Computed values

crystal; symmetry; method; remark; ΔEf [eV/atom]
Ce2GdMn6Si6; Fmmm; GGA-PBEsol; -; -0.62
MnCoFe3Ni3; I4mm; r²SCAN; -; -0.04
Zr3VNi8Ga4; Pm-3m; GGA-PBEsol; -; -0.53
Ta2WVS8; Pmm2; r2SCAN+D3(BJ); -; -1.17
HfZrSnS2Se4; Cm; r2SCAN+D3(BJ); -; -1.26
Sr2GaTe4; P2_1/m; TM; doubtful: it includes the strain energy of another functional's geometry; -1.10
MnFe4Ge3; Im-3m; TM; doubtful: it includes the strain energy of another functional's geometry; -0.20
MgCd2Hg2S5; Imm2; r2SCAN+D3(BJ)-ATM+SOC; doubtful: it includes the strain energy of another functional's geometry; -0.79
Co2NiTe6; P-31m; SevenNet-l3i5 (machine-learned potential); doubtful: it includes the strain energy of another functional's geometry; -0.24
Ba2Au3Zn4Ge; P-4m2; GGA-PBEsol; -; -0.45
NiAl5; P4/mmm; MACE-MPA-0 (machine-learned potential); -; -0.21
Mo7WN8; C2/m; r²SCAN; -; -0.46
Fr2RbLuF6; Fm-3m; vdW-DF2; doubtful: it includes the strain energy of another functional's geometry; -3.56
Ni2GeSi; P2_1/m; LDA; doubtful: it includes the strain energy of another functional's geometry; -0.41
In2AlSb3; Pmmn; SOGGA; -; 0.01
NaCa3Bi2H; Immm; TM; doubtful: it includes the strain energy of another functional's geometry; -0.78